| formula | symmetry | system | method | remark | result |
|---|---|---|---|---|---|
| alpha-SnO | - | F_O-Hᵢ associate, charge 0, atom: Sn with 1 H at 1.93 Å and 3 O at 2.23 to 2.26 Å, 1.9 Å from the defect | r²SCAN | - | ground-state Bader charge of Sn 1.21 e; Δq_Bader(Sn) relative to the pristine bulk -0.11 e |
| isolated Sn atom on defective free-standing ML 1H-MoTe₂ (one V_Te, upper Te sublayer) | - | adatom binding site reached from the lower side | r2SCAN+rVV10 | - | Bader charge on the Sn atom 0.65 e; Sn magnetic moment (Hirshfeld) 0.02 μ_B; total magnetization 2 μ_B; minimum Sn–Te separation 2.87 Å |
| an extra Sn atom in amorphous Zr2Al2O7 | - | charge +3, mean over cells' lowest sites | r²SCAN | a learned potential made the glass | Bader charge on the Sn atom 1.95 e; total magnetization 1 μ_B |
| C1 Hf1 | Fm-3m, #225 | Sn_Hf | r²SCAN | - | Bader charge on Sn 1.71 e; Sn site moment, m(Sn) 0 μ_B; defect relaxation volume 2.0 Å3; nearest Sn–C separation 2.36 Å |
| Sn_i in amorphous ZrO₂ | - | charge state +1, ground-state site in each structural model, averaged over models | r²SCAN | a learned potential made the glass; charge or spin leaves the guest in some cells | Bader charge on the Sn atom 1.24 e; total magnetization 1 μ_B |